DFT-PBEsol gives Co3Ir2Ga4Al2 in P-3m1 a bulk modulus B0 of 191 GPa.

DFT-r2SCAN gives Na2S·5H2O in Cmcm a magnetization M of 0.00 μB/atom.

G0W0@r²SCAN predicts that Ra2PO2N2H in Pnma has a theoretical Eg^G₀W₀ of 5.06 eV.

r²SCAN+rVV10 gives Cd3I5 in P3m1 a shear modulus μ of 9 GPa and a Young's modulus E of 23 GPa.

DFT-r2SCAN predicts that a neutral vacant copper site (Va_{Cu}) in CuCd3InS5 in P1 has a vacancy-induced Δμ_tot of 0.00 μ_B.

a fit to the RPA's screening (on r²SCAN's bands) gives ZnInGaSnAs2P2 in P-421m an inverse range of the dielectric screening of 1.20 Å⁻¹.

r²SCAN+rVV10 gives RbTi2W5Bi in P4/nmm a magnetization M of 0.00 μB/atom.

DFT-r2SCAN predicts that CuCoO2 in C2/m has an E_f of -0.91 eV atom⁻¹.

DFT-r2SCAN predicts that IrGe2 in Cmce has a magnetization M of 0.00 μB/atom.

DD-r²SCANH with spin-orbit coupling gives beta-NaFeO2-type cadmium germanium nitride a theoretical band gap of 2.56 eV.

a learned potential, on a structure that the potential relaxed and DFT didn't predicts that OsC2O2I2 in Pbca has a MLIP-relaxed volume (no DFT relaxation) of 23.52 Å^3/atom, an energy of formation ΔEf from a machine-learned interatomic potential at the geometry optimized with that potential rather than DFT of -0.605 eV atom⁻¹ and a MLIP energy above competing phases (MLIP-relaxed structure, no DFT relaxation) of 28 meV/atom.

optB86b-vdW gives ordered GaTe0.75S0.25 in R3m an E_f of -0.39 eV atom⁻¹.

DFT-r2SCAN gives 3R delafossite YCuO2 a STH binding energy of 0.16 eV and a depth of the in-gap state of the self-trapped hole of 0.62 eV.

r²SCAN+rVV10 gives CaPbI4 in C2/m a mass per unit volume of 5.05 g/cm^3, an E_compound − E_competing phases of 1 meV/atom and an atomization energy per atom of 3.15 eV atom⁻¹.

DFT-r2SCAN predicts that MnIr4 in I4/m has a bulk modulus B0 of 298 GPa.

DFT-r2SCAN gives Li3Tl3Cu2In2S10 in C2 an average volume per atom of 22.7 Å^3/atom.